Calculated properties

Cl₂ adsorbed on α-cristobalite SiO₂(101) with 4.9 × 10¹⁴ single silanols per cm² (intact molecule, surface coverage 0.61 nm^-2) was studied in r²SCAN+rVV10, where its O-H(surf)···Cl hydrogen bond length (shortest, H···Cl) equals 2.37 angstrom and its largest Δr(Cl–Cl) upon adsorption equals 0.029 angstrom.